CrRh4Pt [Pmmm] by DFT-r2SCAN -> electron occupation of the 3d subshell per chromium atom 4.9, mean energy of the filled chromium 3d states measured from the Fermi level -2.21 eV, electron occupation of the 4d subshell per rhodium atom 8.2, mean energy of the filled rhodium 4d states measured from the Fermi level -2.99 eV, electron occupation of the 5d subshell per platinum atom 8.8, mean energy of the filled platinum 5d states measured from the Fermi level -3.93 eV
Nb₂Co₂AlBi [#122] by DFT-r2SCAN -> electron occupation of the 4d subshell per niobium atom 4.3, occupied Nb 4d band center relative to the valence band maximum -1.97 eV, electron occupation of the 3d subshell per cobalt atom 7.9, occupied Co 3d band center relative to the valence band maximum -1.56 eV, electron occupation of the 3p subshell per aluminum atom 2.4, occupied Al 3p band center relative to the valence band maximum -2.00 eV
AlPuF₆ [#225] by r2SCAN+U -> electron occupation of the 2p subshell per fluorine atom 5.6, occupied F 2p band center relative to the valence band maximum -5.40 eV
Mg₃AgSn₂ [#123] by DFT-r2SCAN -> electron occupation of the 4d subshell per silver atom 9.9, mean energy of the filled silver 4d states measured from the Fermi level -5.46 eV, electron occupation of the 5s subshell per tin atom 1.8, mean energy of the filled tin 5s states measured from the Fermi level -7.20 eV, electron occupation of the 5p subshell per tin atom 3.3, mean energy of the filled tin 5p states measured from the Fermi level -3.11 eV